Computed values

Formula	Case	Method	Remark	Barrier to permeation (highest point of the easiest path through the glass, relative to the free gas) [eV]	Barrier to diffusion (highest point of the easiest path through the glass, relative to the lowest site) [eV]
amorphous SiO2 of ordinary density, built by bond switching	one CO2 molecule, at one cell's bottleneck, in a ring of 7 Si and 7 O atoms, centred 2.5 Å from the nearest atom of the undisturbed glass, closest contact O to O 2.49 Å	PBE0-D3(BJ) on r2SCAN+rVV10 geometries	not checked against measurements; the glass is a bond-switching model	0.65	1.11